1. quartz (SiO2) (space group P3221), C–Mg defect pair (C_O–Mg_Si), in its lowest form at each charge: HSE (remark: the spin is unsure; its two charges lie on unlike sites or axes; not checked against measurements) charge-state transition level (0/1-) referenced to the VBM 5.05 eV
2. monoclinic HfO2, Y–Zr defect pair (Y_Hf–Zr_Hf), charge +1, spin 1, about C1 symmetry, nucleus: Hf with 7 O at 2.08 to 2.15 Å, 2.15 Å from the atom with the most spin: r2SCAN on HSE06 geometries (remark: the isotropic part lacks core polarization) isotropic hyperfine coupling constant of ¹⁷⁷Hf -19.4 MHz, ¹⁷⁷Hf anisotropic hyperfine parameter b (A∥ = a + 2b) -0.13 MHz